r2SCAN predicts that SnYSr2N3 [P21/m, monoclinic] has a V/N of 19.2 Å³ per atom.
r2SCAN predicts that Fe9BeAl17 [I4mm] has a shear modulus of elasticity of 106 GPa and a modulus of elasticity of 248 GPa.